Formula; Space group; Theory; Result
ordered W0.5Mo0.5O2; P-6m2; PBE+D3(BJ); B_0 107 GPa
BiInPd4Y4; P4/m; PET-OMAD-S (machine-learned potential); frequency of the lowest Γ-point optical mode (negative values denote imaginary frequencies) 57.89 cm⁻¹